DFT results

Within DFT-r2SCAN, Al3 C3 Hf4 V2 (#15) is found to have a DOS at the Fermi level (SOC included) of 0.34 per eV per atom and an atomization energy per atom with SOC of 6.26 eV atom⁻¹.
Within DFT-r2SCAN, Ca2 Ir1 O6 Rh1 (#12) is found to have a DOS at the Fermi level (SOC included) of 0.28 per eV per atom and an atomization energy per atom with SOC of 5.21 eV atom⁻¹.
Ag2 Pt1 Zn3 (#65) was studied in DFT-r2SCAN, where its DOS at the Fermi level (SOC included) equals 0.29 per eV per atom.
TaNi14Cu (P4/mmm) was studied in DFT-r2SCAN, where its DOS at the Fermi level (SOC included) equals 1.10 per eV per atom and its atomization energy per atom with SOC equals 4.74 eV atom⁻¹.
Within DFT-r2SCAN, Fe2 Pt2 Rh1 (#12) is found to have a DOS at the Fermi level (SOC included) of 0.63 per eV per atom and an atomization energy per atom with SOC of 5.19 eV atom⁻¹.
Within DFT-r2SCAN, Ag6 Al1 Sb1 (#123) is found to have a DOS at the Fermi level (SOC included) of 0.27 per eV per atom.
Within DFT-r2SCAN, Ga2 Hf2 Y1 (#127) is found to have a DOS at the Fermi level (SOC included) of 0.75 per eV per atom.
Within DFT-r2SCAN, Ca2 Co1 Ir1 N2 (#47) is found to have a DOS at the Fermi level (SOC included) of 0.16 per eV per atom and an atomization energy per atom with SOC of 4.85 eV atom⁻¹.
Within DFT-r2SCAN, La2RhIr (Amm2) is found to have a DOS at the Fermi level (SOC included) of 0.27 per eV per atom and an atomization energy per atom with SOC of 5.58 eV atom⁻¹.
Within DFT-r2SCAN, Hf2ZrS (Cmcm) is found to have a DOS at the Fermi level (SOC included) of 0.47 per eV per atom and an atomization energy per atom with SOC of 5.98 eV atom⁻¹.
Within r2SCAN+rVV10, Bi2 Fe1 La6 (#225) is found to have a DOS at the Fermi level (SOC included) of 0.59 per eV per atom.
Ge4 Ir3 La2 Zr1 (#115) was studied in DFT-r2SCAN, where its DOS at the Fermi level (SOC included) equals 0.56 per eV per atom.
Al4 Pt3 Sr2 Zn1 (#115) was studied in DFT-r2SCAN, where its DOS at the Fermi level (SOC included) equals 0.50 per eV per atom.
Within DFT-r2SCAN, Co2 Hf1 Ir2 Zn2 Zr1 (#115) is found to have a DOS at the Fermi level (SOC included) of 0.33 per eV per atom and an atomization energy per atom with SOC of 5.08 eV atom⁻¹.
Within DFT-r2SCAN, Ag1 Ir1 Sr4 (#15) is found to have a DOS at the Fermi level (SOC included) of 0.58 per eV per atom.
Hf3AlC2 MAX phase was studied in DFT-r2SCAN, where its DOS at the Fermi level (SOC included) equals 0.22 per eV per atom and its atomization energy per atom with SOC equals 7.05 eV atom⁻¹.